{"compound": "Si(100)-(2×1):H with one H per dimer atom versus amorphous SiO₂ with 4.1 OH nm⁻²", "system": "initial uptake of MoCl5 with no inhibitor, gas-phase precursor at a pressure of 10 Pa", "method": "transition-state theory on rev-vdW-DF2//r2SCAN+rVV10 (no better than guessing on published processes)", "remark": "this method missed its lab check on sticking probabilities; first steps on ideal surfaces, not a film's selectivity; one patch of a glass that a learned potential made; the slab has a lower form; this approach missed its lab check on selectivity; uptake on SiO2 may be too low", "log10 of the uptake rate on H-terminated Si over that on SiO2 (250 °C)": -2.9, "log10 of the uptake rate on H-terminated Si over that on SiO2 (400 °C)": -2.1, "log10 of the uptake rate on H-terminated Si over that on SiO2 (550 °C)": -1.6}